intermetallic NiCu2Al in I4/mmm, #139 by MACE-MPA-0 (machine-learned potential) → elastic constant C44 87.26 GPa, Poisson's ratio (Hill average) 0.346
intermetallic MnFeCoPt in P4mm, #99 by PET-OMat-S (machine-learned potential) → elastic constant C44 113.2 GPa, Poisson's ratio (Hill average) 0.329
Co2AgCu in R3m by PET-OMat-S (machine-learned potential) → elastic constant C44 39.15 GPa, Poisson's ratio (Hill average) 0.334, longitudinal speed of sound in a polycrystal 4.779 km/s, transverse speed of sound in a polycrystal 2.387 km/s, elastic Debye temperature 339.5 K
ruthenium silver fluoride (RuAgF6) in P-31c, #163 by SevenNet-0 (machine-learned potential) → elastic constant C44 10.36 GPa, Poisson's ratio (Hill average) 0.242
Fe2Co2Al in R-3m by MACE-MPA-0 (machine-learned potential) → elastic constant C44 87.82 GPa, Poisson's ratio (Hill average) 0.290, longitudinal speed of sound in a polycrystal 6.826 km/s, transverse speed of sound in a polycrystal 3.713 km/s, elastic Debye temperature 542.5 K
intermetallic CaSc4Ga5 in P4/mmm, #123 by PET-OMAD-S (machine-learned potential) → elastic constant C44 64.49 GPa, Poisson's ratio (Hill average) 0.301
MgBeGe2P4 in I-4 by r2SCAN → elastic constant C44 61.67 GPa, Poisson's ratio (Hill average) 0.251, longitudinal speed of sound in a polycrystal 6.739 km/s, transverse speed of sound in a polycrystal 3.884 km/s, elastic Debye temperature 475.5 K
intermetallic Mg3PdAl3Sn2 in P-62m, #189 by MACE-MPA-0 (machine-learned potential) → elastic constant C44 23.25 GPa, highest zone-centre vibration of the computed cell 282.6 cm⁻¹, Poisson's ratio (Hill average) 0.355, longitudinal speed of sound in a polycrystal 4.273 km/s, transverse speed of sound in a polycrystal 2.026 km/s, elastic Debye temperature 247.8 K
Ag2HgGeTe4 in I-42m by PBEsol → elastic constant C44 20.52 GPa, Poisson's ratio (Hill average) 0.367, longitudinal speed of sound in a polycrystal 3.142 km/s, transverse speed of sound in a polycrystal 1.441 km/s, elastic Debye temperature 153.4 K
intermetallic Cr5Ir4 in I4/mmm, #139 by MACE-MPA-0 (machine-learned potential) → elastic constant C44 145.8 GPa, highest zone-centre vibration of the computed cell 196.0 cm⁻¹, Poisson's ratio (Hill average) 0.242, longitudinal speed of sound in a polycrystal 5.013 km/s, transverse speed of sound in a polycrystal 2.924 km/s, elastic Debye temperature 408.6 K
sodium gallium aluminum oxide (Na2GaAlO4) in I-4, #82 by PBEsol → elastic constant C44 58.41 GPa, highest zone-centre vibration of the computed cell 749.8 cm⁻¹, Poisson's ratio (Hill average) 0.301, longitudinal speed of sound in a polycrystal 5.993 km/s, transverse speed of sound in a polycrystal 3.196 km/s, elastic Debye temperature 456.7 K
iridium germanide (Ir3Ge) in I4/mcm, #140 by PET-OMat-S (machine-learned potential) → elastic constant C44 90.31 GPa, Poisson's ratio (Hill average) 0.333, longitudinal speed of sound in a polycrystal 4.723 km/s, transverse speed of sound in a polycrystal 2.366 km/s, elastic Debye temperature 323.2 K